Calculated properties

crystal	case	theory	remark	closest approach of the projectile to any F atom [Å]	closest approach of the projectile to any O atom [Å]	closest approach of the projectile to any Si atom [Å]	greatest recoil energy of any of the slab's O atoms [eV]	greatest recoil energy of any of the slab's Si atoms [eV]	greatest recoil energy of any of the slab's F atoms [eV]
reconstructed variant of F-bearing amorphous SiO2	one impact of a neutral 25 eV F atom, incident along the normal, on a line that passes 0.56 Å from F 1.4 Å below the top and 0.92 Å from Si 2.3 Å below the top, slab at 0 K	r²SCAN molecular dynamics	one trajectory, not a mean; a learned potential made the glass	1.19	1.91	1.47	11.85	1.31	17.11